{"formula": "Ag4Pd2InSb", "sg": "Immm", "xc": "r²SCAN+SOC", "remark": "doubtful: it includes the strain energy of another functional's geometry", "excess enthalpy over a mechanical mixture of I4/mmm Ag6InSb and I4/mmm Pd6InSb [meV per atom]": -31.77}
{"formula": "tetragonal InPd5AgSb", "sg": "#107", "xc": "optB86b-vdW", "remark": "doubtful: it includes the strain energy of another functional's geometry", "excess enthalpy over a mechanical mixture of I4/mmm Ag6InSb and I4/mmm Pd6InSb [meV per atom]": -47.79}